Calculated properties

Formula; Space group; Theory; Result
SmAuSb₂; P4/nmm; r2SCAN+rVV10; "Sm 5d orbital occupancy per atom 2.4; DOS-weighted average of E − E_F over occupied Sm 5d states -2.79 eV; Au 5d orbital occupancy per atom 9.7; DOS-weighted average of E − E_F over occupied Au 5d states -4.85 eV; Sb 5s orbital occupancy per atom 1.6; DOS-weighted average of E − E_F over occupied Sb 5s states -9.52 eV"
C10H14CoN4O8; P-1; r2SCAN+rVV10; "mean Co Bader volume 9.3 Å³; mean C Bader volume 8.2 Å³; mean O Bader volume 17.0 Å³; mean N Bader volume 13.6 Å³; mean H Bader volume 3.5 Å³"
PtTi₃N₂; P6₃/mmc; DFT (r2SCAN); "Pt 5d orbital occupancy per atom 8.9; DOS-weighted average of E − E_F over occupied Pt 5d states -3.81 eV; Ti 3d orbital occupancy per atom 2.6; DOS-weighted average of E − E_F over occupied Ti 3d states -3.33 eV; N 2p orbital occupancy per atom 4.2; DOS-weighted average of E − E_F over occupied N 2p states -5.75 eV"
Li₂AgCrCl₆; R3; hybrid DFT (HSE06); computed VBM–CBM gap 3.14 eV
La2SiO4(CO3); P-1; DFT (r2SCAN); "DOS effective mass m_d* of the conduction band 12 m₀; 300 K effective density of conduction-band states N_C 1.1e+21 per cm³; spacing of the two lowest CBs 0.02 eV; m_h 2.8 m₀; m*_DOS,h 3.1 m₀; VB effective density of states at 300 K 1.4e+20 per cm³"
BiIn₂GaSe₆; C2/c; r2SCAN+rVV10; m_e* 0.46 m₀
MgMn2F6; P42/mnm; r2SCAN+U; heat of formation -3.25 eV atom⁻¹
K5O2Br; Cmcm; r2SCAN+rVV10; "energy above the convex hull 69 meV per atom; cohesive energy of the solid 2.81 eV atom⁻¹; theoretical density 2.21 g/cc"
KMgVO₄; R-3; DFT (r2SCAN); "DOS effective mass m_d* of the conduction band 23 m₀; 300 K effective density of conduction-band states N_C 2.7e+21 per cm³; spacing of the two lowest CBs 0.01 eV; m_h 11 m₀; m*_DOS,h 23 m₀; VB effective density of states at 300 K 2.7e+21 per cm³"
D019 La₃Al; -; DFT (r2SCAN); "average partial charge on lanthanum by Bader partitioning 0.52 e; average partial charge on aluminum by Bader partitioning -1.56 e"
In₂Ga₂Ge; P4/mbm; DFT (r2SCAN); "mean In Bader volume 25.1 Å³; mean Ga Bader volume 19.2 Å³; mean Ge Bader volume 23.6 Å³"
KAg₂AsSe₃S; Cm; r2SCAN+rVV10 shifted to the HSE06 gap; "computed absorption onset relative to the band gap 0.77 eV; energy at which direct absorption first reaches 10 per micrometre 2.27 eV; absorption coefficient at 589 nm from direct transitions 4.5 per μm; limiting efficiency of a 0.5-micrometre-thick solar cell based on the direct absorption spectrum 14.1 %"
Mg₅Cu₆Al; Immm; DFT (r2SCAN); "absorptive part of the interband relative permittivity at 0.5 eV 62; absorptive part of the interband relative permittivity at 0.75 eV 33; absorptive part of the interband relative permittivity at 1 eV 20; absorptive part of the interband relative permittivity at 1.25 eV 15; absorptive part of the interband relative permittivity at 1.5 eV 16; absorptive part of the interband relative permittivity at 2 eV 29"
CuSiAsS; R3m; r2SCAN + SOC; r2SCAN+SOC band gap 0.38 eV
Ca₂AlGe₂; P4/mbm; DFT (r2SCAN); "absorptive part of the interband relative permittivity at 3 eV 19; absorptive part of the interband relative permittivity at 5 eV 5.3"
RbCrVS₃; P2₁/m; DFT (r2SCAN); "S 3p orbital occupancy per atom 4.8; occupied S 3p band center relative to the valence band maximum -3.80 eV"